formula	space group	system	theory	remark	result
clean Ge(001)-2x1 with its in-plane lattice constant changed by −3.0%	-	neutral In atom on Ge's site, surface cell area 1.20 nm²	r2SCAN+rVV10	-	average length of the bonds to the host lattice formed by indium in the topmost atomic plane 2.66 angstrom; average bond length between In in the second atomic layer and its host neighbors 2.66 angstrom; mean In–host bond length in the third atomic layer (between the dimer rows) 2.58 angstrom; average In bond length to host neighbours, layer 4 (between dimer rows) 2.56 angstrom; mean In–host bond length in the fourth atomic layer (under a dimer row) 2.57 angstrom; d_avg of the In–host bonds with In in atomic layer 6 2.54 angstrom
HfZrO4	Pc, monoclinic	S_O, O site, CN = 2 Hf + 1 Zr, ⟨d⟩ = 2.11 Å, M = 1 μB (q = +3) and 0 μB (q = +2), metastable geometry for q = +2	HISS	one charge is never the lowest (negative U); the carrier changes its orbital on the way; such barriers missed their lab check, and real ones can be far lower	Marcus barrier for electron capture in charge state +3 2.13 eV
amorphous In-Ga oxide (In:Ga = 1:1)	-	O atom (neighbours Ga at 1.83 Å (which has 4 O), In at 2.06 Å (5 O), In at 2.26 Å (5 O); 3.36 Å from the defect) at an O vacancy with one H 3.7 Å away (charge -1; as H on metal; the missing O was bonded to 1 In and 2 Ga; the metals nearest to the vacant site are In at 1.5 Å, In at 2.0 Å, In at 2.4 Å, In at 3.3 Å and Ga at 3.3 Å)	r2SCAN ΔSCF	not checked against measurements; a learned potential made the glass; it may ionize in a larger cell; metals trap two of the electrons, and in HSE06 such forms are almost never as stable as charge +1; without the cell's charged background, about 0.2 eV higher per unit of positive charge	O 1s core-level shift (CLS) from the mean O binding energy in the pristine film -0.37 eV
monoclinic HfO2	P21/c	La on Hf's site next to Lu on Hf's site, charge -1, spin 1/2, about C1 symmetry, nucleus: O with 3 Hf at 2.13 to 2.21 Å and 1 La at 2.43 Å, 4.45 Å from the atom with the most spin	HSE	this charge is never the stable one	¹⁷O isotropic hyperfine coupling constant -3.24 MHz; ¹⁷O dipolar hyperfine coupling T (A∥ = a_iso + 2T) -2.04 MHz; ¹⁷O NQCC 0.97 MHz; η_Q 0.42; spin-up minus spin-down electron count in the atom's Voronoi cell 0.011 electrons; p-projected spin magnetization within the atom's PAW sphere 0.010 electrons
Si adatom on the Mo/Si-terminated (110) surface of C11b MoSi2	-	unreconstructed	GGA-PBEsol	not checked against measurements; this ideal face wouldn't be stable in equilibrium; may not be converged with the cell's size	effective formation energy for the stoichiometric composition of the bulk at 300 °C, relative to that bulk -0.12 eV
Ta(110) with 3.3 F per nm² on its terrace	-	etch step *TaOF + *F → TaOF2(g) (the Ta is an adatom, and takes F from the terrace), 1.23 nm² cell	r2SCAN+rVV10	not checked against measurements	energy barrier 0.92 eV
a single Bi adatom at a close-packed step of Mo(110)	-	-	transition-state theory on RPBE with r2SCAN+rVV10's prefactor	the same calculation in r2SCAN+rVV10 missed its lab check on barriers	adatom jump rate per path on the terrace at 25 °C 16000 s⁻¹; adatom jump rate per path on the terrace at 100 °C 630000 s⁻¹; adatom jump rate per path on the terrace at 250 °C 4.1e+07 s⁻¹; adatom jump rate per path on the terrace at 400 °C 4.2e+08 s⁻¹
Al(N(CH3)2)I2 on Al-terminated D0_23 ZrAl3(110)	-	-	r2SCAN+rVV10//rev-vdW-DF2	the same calculation in rev-vdW-DF2 missed its lab check; some starts fell apart, so it may be short-lived	adsorption energy E_ads (negative = bound) -2.97 eV; formation energy E_f with respect to solid aluminum and gaseous CH4, NH3, HI and H2 -3.14 eV
cubic GaAs	-	C_As, in the q = -1 charge state	r2SCAN + T-matrix	not checked against measurements; the defect's scattering is probably a little low; a charged defect's resonance can depend on the cell's size	lowest frequency of resonant phonon scattering, identified from phase shifts, sharp or broad 3.5 THz
Si-I	-	Pt_Si–Na_i center, charge 0, spin 1/2, about C1 symmetry, nucleus: Si with 1 Pt at 2.33 Å and 3 Si at 2.33 to 2.38 Å, 2.33 Å from the atom with the most spin	r2SCAN on HSE06 geometries	the ground state is unsure; the isotropic part lacks core polarization	²⁹Si Fermi contact term -58.9 MHz; axial spin-dipolar term b of the ²⁹Si A-tensor (A∥ = a_iso + 2b) -16.0 MHz
orthorhombic Cu3Sn	Pmmn, orthorhombic	(100) face, D0a structure, axes b < c < a, 16.4 Å slab, relaxed in the 1×1 cell, cut between atomic planes 1.35 Å apart, with Cu and Sn outermost on one side and Cu on the other, on the side cut with Cu outermost, for the Cu atom 0.02 Å below the outermost atom	r²SCAN	-	vertical shift from the bulk lattice site (positive towards the vacuum) -0.26 angstrom; magnitude of the lateral shift from the unrelaxed bulk position 0.06 angstrom; Bader charge -0.08 e; nearest-neighbour Cu-Cu distance 2.5 angstrom
C	Fd-3m	Be on C's site next to N on C's site, in its lowest form at each charge	HSE	-	Ω_rel at q = 0 3.2 Å3; lowest (most negative or least positive) strain derivative of the formation energy among defect orientations, (001) biaxial tension, q = 0 -209 meV/%; largest (most positive or least negative) strain derivative of the formation energy among defect orientations, (001) biaxial tension, q = 0 -142 meV/%; strain derivative of the defect formation energy for uniaxial stress along [110] (tensile strain positive), charge state 0, minimum over defect orientations -117 meV/%; maximum ∂E_form/∂ε over orientations, uniaxial tension along [110] with lateral relaxation, charge state 0 -45 meV/%